When an O atom (neighbours Zn at 1.94 Å (which has 4 O), Ga at 1.95 Å (4 O), In at 2.13 Å (5 O), In at 2.44 Å (5 O); 2.93 Å from the defect) at an O vacancy (charge +1; the missing O was bonded to 1 In and 3 Zn; nearest metals In at 2.1 Å, Zn at 2.1 Å, Zn at 2.4 Å, Zn at 3.0 Å and Zn at 3.1 Å) in amorphous InGaZnO4 of low density (4.75 g/cm³) is calculated with HSE06 on r2SCAN geometries (remark: not checked against measurements; a learned potential made the glass; it may ionize in a larger cell; this form is never the stable one in HSE06), the A_iso(¹⁷O) is -82.8 MHz, the smallest-magnitude principal component of the oxygen-17 hyperfine interaction is -76.7 MHz, the intermediate-magnitude principal value of the ¹⁷O hyperfine tensor is -77.2 MHz and the largest-magnitude ¹⁷O A-tensor principal component is -94.6 MHz.